Computed values

- Zn₂Hg₃Te₅ (space group I4̄m2): r²SCAN (remark: doubtful: the gap is so narrow that the bands may be inverted) electron effective mass 0.03 electron masses
- GaInAg₂Mg₄S₈ (space group Amm2): r²SCAN electron effective mass 0.24 electron masses
- BiSb3O2S4 (space group Cm): r²SCAN electron effective mass 0.38 electron masses
- MgAg2TiS4 (space group I-4): r²SCAN (remark: doubtful) electron effective mass 1.22 electron masses
- Pb₂CaO₅ (space group P1̄): r²SCAN electron effective mass 0.32 electron masses
- Al₃GaBAs₅ (space group R3m): DFT-LDA (remark: doubtful: the gap is so narrow that the bands may be inverted) electron effective mass 0.07 electron masses
- In₂F₃ (space group C2/m): r²SCAN electron effective mass 0.63 electron masses
- Bi₃TaLi₁₂O₁₆ (space group R3m): r²SCAN electron effective mass 0.69 electron masses
- tetragonal BiOCl, 2D sheet, 2-layer-thick film: rSCAN electron effective mass 0.29 electron masses
- Ir₃CoTi₄As₄ (space group P4̄3m): r2SCAN+rVV10 electron effective mass 0.61 electron masses
- Ba₂SbH (space group P4/nmm): r²SCAN electron effective mass 0.25 electron masses
- Mg4Ti2SiGeN8 (space group Pm): HSE electron effective mass 1.09 electron masses
- SnAt₂ (space group P6₃mc): DFT-LDA electron effective mass 0.18 electron masses
- Sn₂SeSO₁₀ (space group C2): HSE electron effective mass 0.48 electron masses
- TlMgCsCl₆ (space group P312): r²SCAN electron effective mass 1.20 electron masses
- Sb6S4Te5 (space group Cm), sheet, 1 layer: DFT-LDA electron effective mass 0.13 electron masses
- BeHgCd₃STe₄ (space group Pm): r²SCAN electron effective mass 0.10 electron masses
- Bi₂S₂Te (space group R3̄m): rVV10 (remark: doubtful) electron effective mass 0.15 electron masses
- Sr₄As₂ClBr (space group P2/m): GLLB-SC (remark: doubtful) electron effective mass 0.49 electron masses
- MgPb2S2Se (space group P3m1): GGA-PBEsol electron effective mass 0.25 electron masses
- VNbGa₄P₂O₁₆ (space group I4̄): revTPSS (remark: doubtful) electron effective mass 5.75 electron masses
- Pb3STeSe (space group C2/m): vdW-DF-cx (remark: doubtful) electron effective mass 0.12 electron masses
- Ca2CrSbO6 (space group P21/c): r²SCAN (remark: doubtful) electron effective mass 1.16 electron masses
- Bi₂SSeI₂ (space group Pm): DFT-LDA electron effective mass 0.25 electron masses